First-principles data

According to r²SCAN+rVV10, the etch step (*Ge)(*GeH)(*Si)Si(OH) + HF(g) + H2O(g) → (*GeH)(*Si)SiF(OH) + *GeH + H2O(g) (HF breaking the Si-Ge back bond, with H2O as the proton's relay) on Si0.5Ge0.5(100), with OH on each dimer's Si and H on its Ge, on alternate sides of the row (at the Si that starts bonded to O at 1.66, Si at 2.36, Ge at 2.39 and Ge at 2.47 Å, whose 2.39 Å bond breaks, 1.22 nm² cell) (remark: this method missed its lab check on barriers; one random arrangement of the alloy) has an activation barrier (from the adsorbed state) of 1.86 eV, a transition-state energy (relative to the separated reactants) of 0.59 eV and a reverse barrier (from the adsorbed products) of 1.84 eV. According to rev-vdW-DF2//r²SCAN+rVV10, the etch step (*O)2SiF(OH) + HF(g) + H2O(g) → (*O)2SiF2 + H2O(g) + H2O(g) (HF replacing OH, with H2O as the proton's relay) on amorphous SiO2 with 4.1 OH per nm² (at a site where one Si atom starts bonded to F at 1.59, O at 1.59, O at 1.61, O at 1.63 Å, 1.45 nm² cell) (remark: r2SCAN+rVV10 missed its lab check on barriers; one patch of a glass that a learned potential made; one site of one small amorphous model; the products lie above the transition state; the reference surface relaxed to a lower form; the saddle covers only part of the step; the surface is metastable, as it has a lower form) has an activation barrier (from the adsorbed state) of 0.56 eV, a transition-state energy (relative to the separated reactants) of -0.68 eV and an overall barrier (largest rise from any state to a later one, desorption included) of 1.05 eV. According to r²SCAN+rVV10, the etch step (*Ge)2SiF2 + F(g) → (*Ge)SiF3 + *Ge• (F• breaking the Si-Ge back bond, from the Si side; once the site has reacted with 1 F2; Ge in place of two of the site's Si neighbours) on mono-F-terminated Si(100)-(2×1) (one F bonded to each dimer atom) (surface area of 1.18 nm² per cell) (remark: this method missed its lab check on barriers; no saddle was found; semilocal DFT tends to lower or remove radicals' barriers; the path was followed in a higher electronic state) has an activation barrier (from the start of the path) of 0.00 eV. According to rev-vdW-DF2//r²SCAN+rVV10, the reaction BuSH → SBu* + H* (by S-H scission, with the H going to the surface's N; BuSH = butanethiol) on bare TiN(100) (1.16 nm² cell) (remark: r2SCAN+rVV10 missed its lab check on barriers) has an activation barrier (from the adsorbed state) of 0.32 eV and a transition-state energy (relative to the separated reactants) of -0.61 eV. At the rev-vdW-DF2//r²SCAN+rVV10 level, the reaction O-H* + Zr(NEtMe)4 → O-Zr(NEtMe)3* + HNEtMe (first ligand exchange) on α-phase Al2O3(0001) surface after hydroxylation, with an areal density of bridging OH of 15.3 nm⁻² (A = 1.37 nm² per surface cell) (remark: r2SCAN+rVV10 missed its lab check on barriers) shows an activation barrier (from the adsorbed state) of 0.41 eV, a transition-state energy (relative to the separated reactants) of -0.72 eV and a reverse barrier (from the adsorbed products) of 0.01 eV. At the HSE06-D3(BJ)//r²SCAN+rVV10 level, the reaction O-Hf(C5H5)(NMe2)2* + O3 → O-Hf(NMe2)2(C5H5O3)* (oxidant's insertion; following O-H* + HfCp(NMe2)3 → O-Hf(C5H5)(NMe2)2* + HNMe2; the grafted Hf is bonded to two O of the surface) on hydroxylated m-HfO2(-111) with 2.3 terminal and 2.3 bridging OH groups per nm² (A = 1.31 nm² per surface cell) (remark: not checked against measurements; a barrierless path may exist; one determinant describes ozone poorly) shows an activation barrier (from the adsorbed state) of 0.45 eV, a transition-state energy (relative to the separated reactants) of 0.34 eV and a reverse barrier of 1.53 eV. According to RPBE//r²SCAN+rVV10, the reaction MoCl5 → MoCl4* + Cl* (dissociative adsorption) on bare Ti(0001) (1.19 nm² cell) (remark: r2SCAN+rVV10 missed its lab check on barriers; its electronic state is in doubt; r2SCAN+rVV10's magnetism here may be an artefact) has an activation barrier (from the adsorbed state) of 0.06 eV, a transition-state energy (relative to the separated reactants) of -6.46 eV and a reverse barrier of 1.66 eV. According to HSE06-D3(BJ)//r²SCAN+rVV10, the reaction [C11H19O2]* + RuO4 → [C11H19O2]O2RuO2* at a full inhibitor layer of 2,2,6,6-tetramethyl-3,5-heptanedione (enol) (bound by Hthd + NH2* → C11H19O2* + NH3; 1.7 per nm²) on amorphous Si3N4 with surface densities of 4.3 NH2 and 4.3 NH per nm² (A = 1.16 nm² per cell) (remark: not checked against measurements; its edge-sharing tetrahedra may be unusually reactive; its electronic state is in doubt; one patch of a glass that a learned potential made; the slab has a lower form) has an activation barrier (from the adsorbed state) of 0.91 eV. At the rev-vdW-DF2//r²SCAN+rVV10 level, the reaction Ge2H6 → GeH2(GeH3)* + H* on Ge(100) (2×1) reconstructed surface with every dimer atom capped by one H (A = 1.28 nm² per cell) (remark: r2SCAN+rVV10 missed its lab check on barriers) shows an activation barrier (from the adsorbed state) of 1.66 eV and a transition-state energy (relative to the separated reactants) of 1.32 eV. According to rev-vdW-DF2//r²SCAN+rVV10, the reaction [C2F3O2]* + HfCp(NMe2)3 → NMe2* + [C2F3O2]Hf(C5H5)(NMe2)2* (HfCp(NMe2)3 = (cyclopentadienyl)tris(dimethylamido)hafnium) at a full inhibitor layer of CF3COOH (bound by CF3COOH → C2O2F3* + ½ H2; 6.1 per nm²) on clean (111) surface of copper (A = 1.48 nm² per cell) (remark: not checked against measurements; a surface atom is drawn up, over an unknown barrier; an unconfirmed saddle; its electronic state is in doubt; the adsorbed precursor is ionized, so this holds only at about one per cell) has an activation barrier (from the adsorbed state) of 2.17 eV.